Simulation summary

Calculations on a surface W atom (bonded to 10 W, and to 2 C of the adsorbate; 0.1 Å above the adsorbate-free surface's top heavy atom; one of 3 alike) beside intact adsorbed thiophene on bare W(110) (coverage 0.88 per nm²) with r2SCAN ΔSCF on r2SCAN+rVV10 geometries (remark: its lab check passed, but had no case like this; at best metastable, as a reacted form is lower) yield a core-level W 4f7/2 binding energy (from the Fermi level, calibrated to one measured line) of 31.23 eV, a core-level W 4f7/2 binding-energy shift (relative to the substrate's own line) of -0.16 eV, an initial-state part of the W 4f7/2 shift (relative to the substrate's own line) of -0.02 eV and a final-state (screening) part of the W 4f7/2 shift (relative to the substrate's own line) of -0.14 eV. Calculations on a W atom (bonded to 2 O at 2.18 to 2.22 Å and 10 W at 2.65 to 3.32 Å; in the electrode's outer plane) in a stack of HfO₂ (amorphous) between the (110) faces of two tungsten electrodes with r2SCAN ΔSCF (remark: atoms' shifts narrowly missed their lab check; one small model of the interface; the stack has a lower, rebuilt form) yield a core-level W 4f7/2 binding energy (from the Fermi level, calibrated to one measured line) of 31.47 eV and a core-level W 4f binding-energy shift (relative to the mean line inside the electrode) of 0.38 eV. Calculations on the mean line of the regular W atoms inside the monolayer WSe2 in a stack of a-HfO₂ on monolayer WSe₂ with r2SCAN ΔSCF on HSE06+D3(BJ) geometries (remark: one small model of the interface) yield a core-level W 4f7/2 binding energy (from the valence band maximum of monolayer WSe2, calibrated to one measured line) of 31.52 eV.